First-principles data

At the harmonic transition-state theory on RPBE//rev-vdW-DF2 level, the reaction CH3CH(CH3)OH* → CH3CH(CH2)OH* + H* on Ir(111) precovered with 1.9 (Cp) per nm² (1.61 nm² cell) (remark: the layer has a lower arrangement that the search missed; may be too fast, as any rise to the separated fragments isn't counted) shows a log10 of the reactive sticking coefficient at 300 °C, neglecting site blocking by the layer of -17.3.